Computed values

When W2Y2Ge2C [C2/m, #12] is calculated with DFT (r2SCAN), the average Bader charge of Y is 1.72 e, the average Bader charge of W is 0.30 e, the average Bader charge of Ge is -1.11 e and the average Bader charge of C is -1.82 e.